Computed values

Within optPBE-vdW, Sr3Zn3Si2Ge in R32 is found to have a formation energy from the elements of -0.49 eV per atom.

Be₃Mn₄Si₃O₁₂Se in P4̄3n was studied in DFT-PBEsol (remark: not the ground state), where its formation energy from the elements equals -2.23 eV per atom.